Simulation summary

compound, functional, remark, diffusion barrier along [1-30] [eV], excess migration barrier over bulk for the easiest direction [eV], "migration barrier in the easiest direction minus the bulk's, plus the segregation energy [eV]"
diffusion of the pair of substitutional Ag and a vacancy on Ni sites along the Σ5 (310)[001] symmetric tilt grain boundary in CsCl-type NiAl, r²SCAN, not checked against measurements; a path might leave an antisite behind; a lower path may exist, 4.01, -0.57, -2.14